Q: What does optPBE-vdW give for a neutral native molybdenum interstitial in BaMoO$_3$ (P6$_3$/mmc) (supercell of 40 atoms)?
A: The DOS within ~0.4 eV of E$_F$ is 0.381 states/eV per atom.

Task: estimate the DFT-PBEsol result for YScTe (P4/nmm).
Answer: DOS within ~0.4 eV of E$_F$ 0.830 states/eV per atom

Q: What does MS-PBEl give for W substituting for In (site 1 of 2) in InSb-IV (Cmcm) (1 in 12) (remark: doubtful: the cells may differ in a second way, such as a distortion that only some of them made, so their differences needn't come from the stated change)?
A: The DOS within ~0.4 eV of E$_F$ is 0.446 states/eV per atom.

Task: estimate the DFT-PBEsol result for Ba$_3$Co$_4$Ge$_4$ (I$\bar{4}$3m).
Answer: DOS within ~0.4 eV of E$_F$ 0.789 states/eV per atom

Task: estimate the DFT-r2SCAN result for a neutral nickel vacancy defect in V$_7$Ni (Im$\bar{3}$m) (supercell of 32 atoms).
Answer: DOS within ~0.4 eV of E$_F$ 1.230 states/eV per atom

Task: estimate the DFT-r2SCAN result for HfCoGe$_2$ (P4/nmm).
Answer: DOS within ~0.4 eV of E$_F$ 0.469 states/eV per atom

Task: estimate the r²SCAN+rVV10 result for MoSi2-type Au2Al (I4/mmm).
Answer: DOS within ~0.4 eV of E$_F$ 0.221 states/eV per atom

Q: What does DFT-r2SCAN give for LaAg$_2$Si$_2$ (I4/mmm)?
A: The DOS within ~0.4 eV of E$_F$ is 0.256 states/eV per atom.

Q: What does HSEsol give for neutral titanium on the tantalum site (6-fold site) in Ti$_3$Ta$_3$Si$_4$ (C2) (supercell of 30 atoms)?
A: The DOS within ~0.4 eV of E$_F$ is 0.289 states/eV per atom.

Q: What does BLYP give for Ti6W3Co2Ni (Cmmm)?
A: The DOS within ~0.4 eV of E$_F$ is 0.913 states/eV per atom.

Task: estimate the DFT-PBEsol result for a neutral platinum vacancy defect (4-fold site) in Y$_2$Pt$_3$AlSi$_4$ (P$\bar{4}$m2) (supercell of 30 atoms).
Answer: DOS within ~0.4 eV of E$_F$ 0.309 states/eV per atom

Task: estimate the DFT-PBEsol result for silver incorporated on the tantalum sublattice in ditantalum silicide (I4/mcm) (substituted fraction x = 1/16).
Answer: DOS within ~0.4 eV of E$_F$ 0.559 states/eV per atom

Task: estimate the DFT-r2SCAN result for a neutral Pt vacancy (site 3 of 4) in CoPt9Ni2 (P4/mmm) (48-atom cell).
Answer: DOS within ~0.4 eV of E$_F$ 0.960 states/eV per atom, spin polarization near the Fermi level -27.13 % and largest atomic spin magnetic moment 2.288 μ_B

Q: What does rVV10 give for iridium incorporated on the platinum sublattice in 1T-platinum(IV) selenide (substituted fraction x = 1/18)?
A: The DOS within ~0.4 eV of E$_F$ is 0.264 states/eV per atom.

Task: estimate the DFT (LDA) result for Ta2Sn3Se10 (P-1).
Answer: DOS within ~0.4 eV of E$_F$ 0.283 states/eV per atom

Task: estimate the BEEF-vdW result for Hf3Si2 (P4/mbm).
Answer: DOS within ~0.4 eV of E$_F$ 0.668 states/eV per atom